crystal & space group & method & D(E) averaged from about 0.4 eV below to about 0.4 eV above E$_{F}$ [states/eV per atom] \\
\hline
Ta4NbSe10 & Cm & vdW-DF-cx & 0.634 \\